Computed values

* Ca4NBiTe [Cmcm]: r2SCAN+rVV10 formation energy per atom -1.4 eV per atom
* NaCd₂AlS₄ [#121]: rSCAN formation energy per atom -1.1 eV per atom
* Cd₂HgSeTe₂ [#5]: PET-OMAD-S (machine-learned potential) formation energy per atom -0.3 eV per atom
* Na2TiTeO6 [Fm-3m]: DFT (PBEsol) formation energy per atom -2.0 eV per atom
* CsRb₂Mg₃H₉ [#160]: DFT (PBEsol) formation energy per atom -0.3 eV per atom
* Hf₂BC [#38]: r2SCAN+SOC formation energy per atom -0.5 eV per atom
* In₂AuAlSb₂P₂ [#1]: DFT (PBEsol) formation energy per atom -0.1 eV per atom
* K₃RbAu₂P₂ [#6]: DFT (PBEsol) formation energy per atom -0.5 eV per atom